Simulation summary

Q: What does BLYP+D3(BJ)-ATM give for La3LuO6 [Cm] (remark: doubtful)?
A: The mean electron effective mass is 2.32 electron masses.

Task: estimate the r2SCAN+D3(BJ) result for InGa3Se3S [P3m1].
Answer: mean electron effective mass 0.14 electron masses

Task: estimate the GGA-PBE result for Mg2SnGeN4 [Pc] (-0.75% equibiaxial strain in (100)).
Answer: mean electron effective mass 0.20 electron masses

Q: What does GGA-PBE give for MgCdZn2Te4 [P3m1]?
A: The mean electron effective mass is 0.09 electron masses.

Task: estimate the PBE+D3 result for ordered In0.5Al0.5N [Cm] (+1.2% [010] uniaxial strain).
Answer: mean electron effective mass 0.18 electron masses

Q: What does GGA-PBEsol give for Rb4ZrSe4 [P-43m]?
A: The mean electron effective mass is 0.44 electron masses.

Q: What does r2SCAN meta-GGA give for CsCu2Cl3 [Cmcm] (+3% biaxial strain in the (001) plane)?
A: The mean electron effective mass is 0.44 electron masses.

Q: What does PBE+D3(BJ) give for Sn2Pt2S7Se [P3m1] (-2.25% equibiaxial strain in (0001))?
A: The mean electron effective mass is 0.41 electron masses.

Task: estimate the PBE+D3 result for Bi2O2BrI [P4mm].
Answer: mean electron effective mass 0.38 electron masses

Task: estimate the GGA-PBE result for cristobalite-type boron phosphate [I-4] (+1% [100] uniaxial strain).
Answer: mean electron effective mass 0.58 electron masses

Q: What does r2SCAN meta-GGA give for ordered Mg0.4Cd0.6O [Imm2] (same cell size and shape as Mg2Zn3O5)?
A: The mean electron effective mass is 0.25 electron masses.

Q: What does GLLB-SC give for SnGeSi2O8 [P1] (+0.75% [001] uniaxial strain)?
A: The mean electron effective mass is 0.83 electron masses.

Q: What does PBE+D3 give for Cd4SSeTe2 [Pm] (external pressure of 1.5 GPa)?
A: The mean electron effective mass is 0.06 electron masses.

Task: estimate the GGA-PBEsol result for Tl2ClBr [P4/mmm] (remark: doubtful).
Answer: mean electron effective mass 0.22 electron masses

Task: estimate the rSCAN result for La5YO9 [R3].
Answer: mean electron effective mass 1.19 electron masses

Q: What does LDA+SOC give for SnMgS2 [I4mm] (remark: doubtful)?
A: The mean electron effective mass is 0.22 electron masses.